Simulation summary

crystal  space group  method  V/N [Å³ per atom]
Ti4Sb2AsP  P-3m1, no. 164  r2SCAN  18.6
YPt3Zn2  P6/mmm, no. 191  r2SCAN  17.3